- ScZr2Ni2 (100) (P4/mbm, no. 127), 3.6 Å film: MS0 density of electronic states g(E) within roughly 0.2 eV on either side of the Fermi level 1.121 states/eV per atom
- CoPt, (10-10) slab, about 9 Å thick: r²SCAN density of electronic states g(E) within roughly 0.2 eV on either side of the Fermi level 0.743 states/eV per atom, spin polarisation in the vicinity of the Fermi level -44.75 %, max. atomic spin moment m_s 2.189 μ_B
- Ca2Pt2Pd2P3 (I-4m2), (100) surface, 8.2 Å film: BLYP density of electronic states g(E) within roughly 0.2 eV on either side of the Fermi level 0.500 states/eV per atom
- ZrAu2 (I4/mmm, no. 139): optB86b-vdW density of electronic states g(E) within roughly 0.2 eV on either side of the Fermi level 0.580 states/eV per atom, mean Fermi speed 2.442 10⁵ m/s
- Mn4Co3Ni (110) (P4/mmm, no. 123), 10.0 Å film: HSE06 density of electronic states g(E) within roughly 0.2 eV on either side of the Fermi level 0.402 states/eV per atom, spin polarisation in the vicinity of the Fermi level -35.88 %, max. atomic spin moment m_s 3.996 μ_B
- Pd6InBi2, (10-10) slab, about 13 Å thick (on the ordered crystal's own axes): r²SCAN density of electronic states g(E) within roughly 0.2 eV on either side of the Fermi level 0.320 states/eV per atom
- Y3Se2 (10-11) (R-3c, no. 167), 11.3 Å film: r²SCAN density of electronic states g(E) within roughly 0.2 eV on either side of the Fermi level 0.795 states/eV per atom
- TiNiGe2 (100) (P4/nmm, no. 129), 7.4 Å film: HSE06 density of electronic states g(E) within roughly 0.2 eV on either side of the Fermi level 0.570 states/eV per atom
- Sc2TaNbGe2 (P-4m2), (001) surface, 7.4 Å film: r2SCAN+SOC (remark: doubtful) density of electronic states g(E) within roughly 0.2 eV on either side of the Fermi level 0.872 states/eV per atom
- BaMgIn3 (100) (I-4m2, no. 119), 7.2 Å film: r²SCAN density of electronic states g(E) within roughly 0.2 eV on either side of the Fermi level 0.778 states/eV per atom
- Ti2Ta2C3 (001) (C2/m, no. 12), 5.2 Å film: r²SCAN density of electronic states g(E) within roughly 0.2 eV on either side of the Fermi level 0.668 states/eV per atom
- BaPdSn3, (100) slab, about 10 Å thick, with Pt for the outermost Pd: SG4 (remark: doubtful) density of electronic states g(E) within roughly 0.2 eV on either side of the Fermi level 0.468 states/eV per atom
- V2WSi2 (P4/mbm), (100) surface, 12.9 Å film: LDA density of electronic states g(E) within roughly 0.2 eV on either side of the Fermi level 0.755 states/eV per atom
- AgCu (11-20) (R-3m, no. 166), 6.9 Å film: vdW-DF-cx (remark: doubtful) density of electronic states g(E) within roughly 0.2 eV on either side of the Fermi level 0.276 states/eV per atom
- LaAuZn2Ge (I4mm): PBEsol density of electronic states g(E) within roughly 0.2 eV on either side of the Fermi level 0.410 states/eV per atom, Hill-averaged shear modulus G_H 37.91 GPa, E_VRH 100.1 GPa, elastic modulus C11 145.6 GPa, elastic modulus C12 51.97 GPa, elastic modulus C13 78.76 GPa
- ThFe2Ge2 (I4/mmm), (101) surface, 7.5 Å film: rVV10 (remark: doubtful: the cells may differ in a second way, such as a distortion that only some of them made, so their differences needn't come from the stated change) density of electronic states g(E) within roughly 0.2 eV on either side of the Fermi level 0.910 states/eV per atom
- TaMoS3Te (P2/m), sheet, 2 layers: MS0 density of electronic states g(E) within roughly 0.2 eV on either side of the Fermi level 0.487 states/eV per atom
- Mg6RhAg (100) (I4/mmm, no. 139), 6.8 Å film: r2SCAN+SOC (remark: doubtful) density of electronic states g(E) within roughly 0.2 eV on either side of the Fermi level 0.323 states/eV per atom
- L10 VIr (101), 4.4 Å film: r2SCAN+D3(BJ)-ATM (remark: doubtful) density of electronic states g(E) within roughly 0.2 eV on either side of the Fermi level 1.143 states/eV per atom
- Zr2MnRh (P4/mmm, no. 123): HSE06 (remark: doubtful) density of electronic states g(E) within roughly 0.2 eV on either side of the Fermi level 0.245 states/eV per atom
- CaMgLa2 (P4/mmm, no. 123): WC density of electronic states g(E) within roughly 0.2 eV on either side of the Fermi level 1.082 states/eV per atom, mean Fermi speed 2.535 10⁵ m/s
- VCrFe2 (110) (F-43m, no. 216), 6.0 Å film: AM05 (remark: doubtful) density of electronic states g(E) within roughly 0.2 eV on either side of the Fermi level 1.037 states/eV per atom, spin polarisation in the vicinity of the Fermi level 2.00 %, max. atomic spin moment m_s 2.021 μ_B
- MnFe2Co2 (Fmmm), (010) surface, 7.9 Å film: r²SCAN density of electronic states g(E) within roughly 0.2 eV on either side of the Fermi level 0.640 states/eV per atom, spin polarisation in the vicinity of the Fermi level -58.76 %, max. atomic spin moment m_s 3.994 μ_B
- Ag6Al (001) (C2/m, no. 12), 18.8 Å film: PBEsol density of electronic states g(E) within roughly 0.2 eV on either side of the Fermi level 0.279 states/eV per atom
- Ag2AsSe3 (010) (Imm2, no. 44), 12.0 Å film: HSE06 density of electronic states g(E) within roughly 0.2 eV on either side of the Fermi level 0.161 states/eV per atom
- Mg5Pd (P4/mmm, no. 123): HSE06 density of electronic states g(E) within roughly 0.2 eV on either side of the Fermi level 0.267 states/eV per atom
- Ti8In (001) (I4/mmm, no. 139), 3.9 Å film: SG4 density of electronic states g(E) within roughly 0.2 eV on either side of the Fermi level 1.143 states/eV per atom
- CeAgSi2 (Cmcm, no. 63): HSE06 density of electronic states g(E) within roughly 0.2 eV on either side of the Fermi level 0.193 states/eV per atom, spin polarisation in the vicinity of the Fermi level -0.65 %, max. atomic spin moment m_s 0.952 μ_B
- FeRh4Si2 (R-3m): vdW-DF-C09 density of electronic states g(E) within roughly 0.2 eV on either side of the Fermi level 0.367 states/eV per atom, spin polarisation in the vicinity of the Fermi level -3.60 %, max. atomic spin moment m_s 3.067 μ_B
- Y3NbRu4 (P4/mmm, no. 123): PBEsol density of electronic states g(E) within roughly 0.2 eV on either side of the Fermi level 0.447 states/eV per atom, Hill-averaged shear modulus G_H 60.76 GPa, E_VRH 160.5 GPa, elastic modulus C11 272.2 GPa, elastic modulus C12 94.55 GPa, elastic modulus C13 93.24 GPa
- YFe2GeP (100) (I4mm, no. 107), 3.9 Å film: PBEsol+SOC density of electronic states g(E) within roughly 0.2 eV on either side of the Fermi level 0.705 states/eV per atom, max. atomic spin moment m_s 1.250 μ_B, largest absolute orbital contribution to an atom's magnetic moment 0.042 μ_B
- V4Mo5 (100) (I4/mmm, no. 139), 9.1 Å film: PBEsol density of electronic states g(E) within roughly 0.2 eV on either side of the Fermi level 1.445 states/eV per atom